compound & system & theory & remark & result \\
\hline
OH-terminated α-cristobalite SiO₂(101) bearing 4.9 single Si–OH groups per square nanometer & C atom (in C6H14O3V; bonded to H, O and 2 C; one of 2 alike) of the adsorbed product of the step O-H* + VO(OiPr)3 → O-VO(OiPr)2* + iPrOH, surface coverage 0.61 nm⁻² & HSE06 ΔSCF on r2SCAN+rVV10 geometries & not checked against measurements; the product may have lower forms & core-level C 1s binding-energy shift (relative to C bonded to H, O and 2 C in gaseous VO(OiPr)3) 0.23 eV \\
sapphire (Al₂O₃) & Oᵢ-C_Al pair, charge +1, atom: C with 4 O at 1.38 to 1.42 Å, part of the defect & PBEsol ΔSCF on r2SCAN geometries & such values missed their lab check; less sure, as charge may have moved towards the hole & C 1s BE shift referenced to the carbon-on-aluminum defect with charge +1 0.30 eV \\
clean W(110) surface & C atom (in C6H6N; bonded to H and 2 C, and to 2 W of the surface) of the adsorbed product of the step aniline → NHPh* + H* (aniline dissociates at a bond to H), surface coverage 0.88 nm⁻² & r2SCAN ΔSCF on r2SCAN+rVV10 geometries & not checked against measurements; the product may have lower forms & C 1s binding energy shift vs. gaseous aniline (reference C bonded to H and 2 C, bond lengths to non-H atoms 1.39 and 1.40 Å) after adding the work function of the surface without the adsorbate -0.49 eV; initial-state part of the C 1s shift (relative to C bonded to H and 2 C in gaseous aniline, 1.39 and 1.40 Å from its heavy neighbours, after adding the adsorbate-free surface's work function) 2.36 eV; final-state (screening) part of the C 1s shift (relative to C bonded to H and 2 C in gaseous aniline, 1.39 and 1.40 Å from its heavy neighbours, after adding the adsorbate-free surface's work function) -2.85 eV \\
hydroxylated (1̄11) surface of monoclinic HfO₂ with 2.3 terminal and 2.3 bridging OH groups per nm² & C atom (bonded to 2 H, C and S) of intact adsorbed EtSH, surface coverage 0.76 nm⁻² & PBEsol ΔSCF on r2SCAN+rVV10 geometries & not checked against measurements & core-level C 1s binding-energy shift (relative to C bonded to 2 H, C and S in gaseous EtSH) -1.17 eV \\
bare Ru(0001) & C atom (in C2H5; bonded to 2 H and C, and to 2 Ru of the surface) of reacted EtI (split into C2H5 (on Ru) and I (on Ru)), coverage 0.99 per nm² & r2SCAN ΔSCF on r2SCAN+rVV10 geometries & not checked against measurements; other products may be lower & core-level C 1s binding-energy shift (relative to C bonded to 2 H, C and I in gaseous EtI, after adding the adsorbate-free surface's work function) -2.64 eV; initial-state part of the C 1s shift (relative to C bonded to 2 H, C and I in gaseous EtI, after adding the adsorbate-free surface's work function) 0.36 eV; final-state (screening) part of the C 1s shift (relative to C bonded to 2 H, C and I in gaseous EtI, after adding the adsorbate-free surface's work function) -3.00 eV \\
Si(100)-(2×1), with one Cl on each dimer atom & C atom (in CH3; bonded to 3 H, and to Si of the surface) of reacted AlMe3 (split into C2H6AlCl (with Cl from the slab, with no bond to the surface) and CH3 (on Si)), coverage 0.85 per nm² & r2SCAN ΔSCF on r2SCAN+rVV10 geometries & not checked against measurements; other products may be lower & ΔBE(C 1s) vs. C bonded to 3 H and Al in AlMe3(g) -0.05 eV; C 1s BE shift (initial-state only, vs. C bound to 3 H and Al in Me3Al gas) 2.04 eV; final-state (screening) part of the C 1s shift (relative to C bonded to 3 H and Al in gaseous AlMe3) -2.09 eV \\
clean β-Si₃N₄(101̄0) surface & C atom (in CH3Al; bonded to 3 H and Al) of reacted AlMe2Cl (split into CH3Al (on N), CH3 (on Si) and Cl (on Si)), surface coverage 0.76 nm⁻² & HSE06 ΔSCF on r2SCAN+rVV10 geometries & not checked against measurements; other products may be lower & C 1s core-level shift (CLS) referenced to C coordinated by 3 H and Al in the free AlMe2Cl molecule -0.32 eV \\
clean NiSi(010) surface (indexed in Pnma with b as the shortest axis) & C atom (in C4H10AlO; bonded to H, O and 2 C) of reacted AlMe2(OiPr) (split into C4H10AlO (on Ni and Si) and CH3 (on Si)), surface coverage 0.44 nm⁻² & RPBE ΔSCF on r2SCAN+rVV10 geometries & not checked against measurements; the thin slab distorts; the surface is metastable, as it has a lower form; other products may be lower & core-level C 1s binding-energy shift (relative to C bonded to H, O and 2 C in gaseous AlMe2(OiPr), after adding the adsorbate-free surface's work function) -0.50 eV \\
bare (100) face of TiN & C atom (bonded to 3 H and C; one of 3 alike) of intact adsorbed GaEt3, surface coverage 0.86 nm⁻² & r2SCAN ΔSCF on r2SCAN+rVV10 geometries & not checked against measurements; the hole is probably overscreened in this small cell & C 1s core-level shift vs. C bonded to 3 H and C in gaseous TEGa (adsorbate-free surface work function added) -1.85 eV; final-state (screening) part of the C 1s shift (relative to C bonded to 3 H and C in gaseous GaEt3, after adding the adsorbate-free surface's work function) -1.80 eV \\
bare, unpassivated (101) surface of the anatase polymorph of TiO₂ & C atom (in C5HF6O2; bonded to O and 2 C; one of 2 alike) of reacted hexafluoroacetylacetone (enol) (split into C5HF6O2 (on Ti) and H (on O)), surface coverage 0.86 nm⁻² & HSE06 ΔSCF on r2SCAN+rVV10 geometries & not checked against measurements; other products may be lower; less sure, as electrons probably drifted into a level that the hole pulls down & C 1s core-level shift vs. gas-phase hexafluoroacetylacetone (reference C bonded to O and 2 C, 1.31, 1.36 and 1.52 Å from its non-H neighbours) -1.32 eV \\
(111) surface of iridium with 25% of its fcc hollows occupied by oxygen in a 2×2 superstructure & C atom (in C10H10Co2O4; bonded to H, C and Co, and to Ir of the surface) of reacted dicobalt hexacarbonyl tert-butylacetylene (split into C10H10Co2O4 (on Ir), CO (on Ir and O) and CO2 (with O from the slab, with no bond to the surface)), surface coverage 0.98 nm⁻² & r2SCAN ΔSCF on r2SCAN+rVV10 geometries & not checked against measurements; other products may be lower & core-level C 1s binding-energy shift (relative to C bonded to H, C and 2 Co in gaseous CCTBA, after adding the adsorbate-free surface's work function) -1.44 eV; initial-state part of the C 1s shift (relative to C bonded to H, C and 2 Co in gaseous CCTBA, after adding the adsorbate-free surface's work function) 0.84 eV; final-state (screening) part of the C 1s shift (relative to C bonded to H, C and 2 Co in gaseous CCTBA, after adding the adsorbate-free surface's work function) -2.28 eV \\
clean Mo(110) surface & C atom (in C8H10O2Ru; bonded to 3 C and Ru; one of 2 alike) of reacted tricarbonyl(2,3-dimethylbutadiene)ruthenium (split into C8H10O2Ru (on Mo) and CO (on Mo)), surface coverage 0.89 nm⁻² & RPBE ΔSCF on r2SCAN+rVV10 geometries & not checked against measurements; other products may be lower; a charge-transfer final state, so the main line may lie higher & core-level C 1s binding-energy shift (relative to C bonded to 3 C and Ru in gaseous Ru(dmbd)(CO)3, after adding the adsorbate-free surface's work function) -1.72 eV \\
SiO₂/4H-SiC (polar faces, model 3) & C atom (bonded to 1 O at 1.48 Å and 3 Si at 1.89 to 1.91 Å; 3.2 Å from the defect's centre; 0.8 Å into the 4H-SiC from the interface at the C face (000-1) of 4H-SiC) at a C dangling bond (backed by three Si) with added F (charge 0; at the interface at the C face (000-1) of 4H-SiC) in a stack & PBEsol ΔSCF on HSE06 geometries & atoms' shifts narrowly missed their lab check; one small model of the interface & C 1s CLS vs. the mean BE inside defect-free 4H-SiC 1.64 eV; initial-state C 1s CLS vs. the mean line of the defect-free 4H-SiC interior 1.41 eV; core-hole screening component of the carbon 1s XPS shift from the mean peak position inside the 4H-SiC without the defect 0.23 eV \\
bare RuAl(110) & C atom (bonded to 3 H and Si; one of 2 alike) of intact adsorbed SiMe2(NMe2)2, coverage 1.00 per nm² & RPBE ΔSCF on r2SCAN+rVV10 geometries & not checked against measurements; the hole is probably overscreened in this small cell & work-function-corrected C 1s BE shift (adsorbate-free surface Φ added) relative to C bonded to 3 H and Si in gas-phase Me2Si(NMe2)2 -0.44 eV \\
bare a-InGaZnO₄ surface & C atom (bonded to 2 H, C and In, and to Zn of the surface) of intact adsorbed InEt3, surface coverage 0.86 nm⁻² & HSE06 ΔSCF on r2SCAN+rVV10 geometries & not checked against measurements; one small patch, and a learned potential made the glass; at best metastable, as a reacted form is lower & core-level C 1s binding-energy shift (relative to C bonded to 2 H, C and In in gaseous InEt3) 0.39 eV \\
bare monoclinic ZrO2(-111) & C atom (in C2H3O2; bonded to 3 H and C) of reacted acetic acid (split into C2H3O2 (on Zr) and H (on O)), coverage 0.75 per nm² & PBEsol ΔSCF on r2SCAN+rVV10 geometries & not checked against measurements; other products may be lower & ΔBE(C 1s) vs. C bonded to 3 H and C in AcOH(g) -0.89 eV \\
bare NiAl(110) & C atom (in C4F4; bonded to 2 C, and to Ni and Al of the surface) of reacted hexafluorobutadiene (split into 2 × F (on Al) and C4F4 (on Al and Ni)), coverage 1.08 per nm² & RPBE ΔSCF on r2SCAN+rVV10 geometries & not checked against measurements; other products may be lower & core-level C 1s binding-energy shift (relative to C bonded to 2 C and F in gaseous C4F6, after adding the adsorbate-free surface's work function) -5.08 eV \\
4H-SiC & B_Si, 4H polytype, charge -1, on the Si site with 4 C at 1.89 to 1.90 Å, atom: C with 1 B at 1.78 Å and 3 Si at 1.88 Å, 1.8 Å from the defect & HSE06 ΔSCF on r2SCAN geometries & such values missed their lab check & C 1s core-level shift relative to the same site in the perfect crystal -0.65 eV; C 1s core-level binding energy shift relative to the average over C sites in the perfect crystal -0.68 eV \\